Simulation summary

* NbNiGe [No. 62], (100) facet, outermost layer half a layer of Nb, subsurface Ni: r2SCAN E_vac − EF 3.99 eV